First-principles data

[DFT (r2SCAN)] F₆GaMg [Fm3̄m, no. 225]: average Bader charge of Mg = 1.81 e, average Bader charge of Ga = 2.25 e, average Bader charge of F = -0.68 e
[r²SCAN+U] Ag₄Co₂F₉ [C2/c, no. 15]: average Bader charge of Ag = 0.86 e, average Bader charge of Co = 1.66 e, average Bader charge of F = -0.75 e